Calculated properties

rev-vdW-DF2 predicts that PF adsorbed on Ni/Si-terminated NiSi(010) (axes b < a < c) (remark: this method missed its lab check) has a ΔE<sub>f</sub> (vs. HF(g), PH<sub>3</sub>(g), H<sub>2</sub>(g)) of -1.65 eV.
ωB97M-V/SMD//B3LYP-D4 predicts that intermediate 2 of the Si(CH<sub>3</sub>)<sub>2</sub>(NH<sub>2</sub>)-NHSiH<sub>3</sub> + HF<sub>2</sub>⁻ reaction in water (Si–N scission, cluster model of SiCN) (3 further explicit waters, etchant at 1 mol/L, associative path; at this point: adduct) has a Si–N(leaving group) Wiberg bond index of 0.60, an IAO atomic charge at the Si centre of 1.64 e, a partial charge on the leaving nitrogen from intrinsic atomic orbital analysis of -0.97 e and a Si-F Wiberg bond order (new bond) of 0.45.
ωB97M-V//ωB97X-D3(BJ) predicts that the gas-phase dissociative ionization e⁻ + Sn(OEt) → Sn + OEt⁺ (rearranged) + 2 e⁻ (remark: not checked against measurements; an atom's spin-orbit lowering may be too small) has a 0 K thermochemical threshold energy of 9.35 eV.
PBEsol predicts that anatase TiO2 with 5 Hf for Ti in 8 formula units (one quasi-random cell, stress-free, space group P2, the ideal anatase cell's axes a ≤ b) (remark: not checked against measurements; includes local shifts around the defects) has a polar displacement parallel to a averaged over titanium sites of 0.002 Å, an average polar displacement of Ti along b of 0.002 Å, an average polar shift of Ti in the c direction of 0.000 Å and an ionic contribution to the polarization based on formal charges of 0.1 μC cm⁻².
rev-vdW-DF2//r²SCAN+rVV10 gives pristine rutile TiO<sub>2</sub>(110) after adsorption of 7.8 HBr/nm² (1.15 nm² cell) (remark: sensitive to the slab's thickness) a surface-modification-induced change in vacuum level relative to the electrostatic potential at the slab center of 0.96 eV.
DD-PBE0 on HSE06 geometries predicts that a complex of interstitial O and Cl on the C site in 4H-carborundum (4H polytype, charge 0, spin 1/2, on the quasi-cubic site of C, about Cs symmetry, nucleus: C with 4 Si at 1.87 to 1.89 Å, 4.34 Å from the atom with the most spin, mean of 2 alike) has an isotropic ¹³C hyperfine coupling constant of 32.7 MHz, a ¹³C anisotropic hyperfine parameter b (A∥ = a + 2b) of 1.05 MHz and a local spin population from Voronoi analysis of 0.014 electrons.
ωB97M-V//ωB97X-D3(BJ) gives the gas-phase dissociative ionization e⁻ + ZnCl(NMe2) → Zn(NMe2) + Cl⁺ + 2 e⁻ (remark: not checked against measurements) a 0 K thermochemical threshold energy of 17.60 eV.
LAK on r²SCAN geometries predicts that an O atom (bonded to 1 Ga and 2 Zn; 3.77 Å from the defect) at interstitial H (charge +1; as a hydroxyl; nearest metals Ga at 2.4 Å, Ga at 2.5 Å, Zn at 2.8 Å, Zn at 2.9 Å and Zn at 3.3 Å) in amorphous Ga-Zn oxide (Ga:Zn = 2:1) (remark: such values missed their lab check; a learned potential made the glass; includes a lasting rearrangement of the glass) has a C_Q(¹⁷O) of 3.69 MHz.